r2SCAN meta-GGA run on Si (Fd-3m), interstitial B at the perfect 60° dislocation, Burgers vector 1/2⟨110⟩, line along ⟨110⟩, glide plane (111), core structure: glide set, with a 5/7 ring and its core atoms paired along the line, one defect per 15.4 Å of line finished: shortest bond length of B at the dislocation core in the -1 charge state = 1.98 Å, Löwdin charge on B at the dislocation core in charge state -1 = -0.81 e, core-centre distance of the minimum-energy site, charge -1 = 1.5 Å, excess Voronoi volume of its most stable site in the clean dislocation core, for charge state -1 = 6.2 %
DFT (PBEsol) run on Ru (P63/mmc), B in an interstitial site at an edge ⟨a⟩ dislocation on the basal plane, Burgers vector 1/3⟨11-20⟩, line along ⟨1-100⟩, glide plane (0001), one defect per 9.3 Å of line finished: distance between B and its closest neighboring atom at the core = 2.1 Å, Loewdin partial charge of the boron atom at the dislocation core = -0.77 e, distance of the lowest-energy site from the dislocation core centre = 2.5 Å, ΔV/V (Voronoi) of its most favorable site in the clean core = 8.5 %
DFT (PBEsol) run on W (Im-3m), B interstitial at a ⟨100⟩ edge dislocation, Burgers vector ⟨100⟩, line along ⟨011⟩, glide plane (011), one defect per 8.9 Å of line finished: nearest-neighbor distance of B in the bulk = 1.97 Å, Löwdin atomic charge on B (bulk) = -0.84 e
DFT (PBEsol) run on Al (Fm-3m), boron interstitial at an edge dislocation with Burgers vector b = 1/2⟨110⟩, Burgers vector 1/2⟨110⟩, line along ⟨112⟩, glide plane (111), one defect per 9.8 Å of line finished: nearest-neighbor distance of B in the bulk = 2.14 Å, Löwdin atomic charge on B (bulk) = -0.99 e
r2SCAN meta-GGA run on SiC (P63mc), B on Si's site at the Si core of the basal 30° Shockley partial, 4H polytype, Burgers vector 1/3⟨1-100⟩, line along ⟨11-20⟩, glide plane (0001), core structure: glide set, with its core atoms paired along the line, one defect per 12.3 Å of line finished: shortest bond length of B at the dislocation core in the +1 charge state = 1.61 Å, Löwdin charge on B at the dislocation core in charge state +1 = 0.19 e, core-centre distance of the minimum-energy site, charge +1 = 0.5 Å, excess Voronoi volume of its most stable site in the clean dislocation core, for charge state +1 = 11.1 %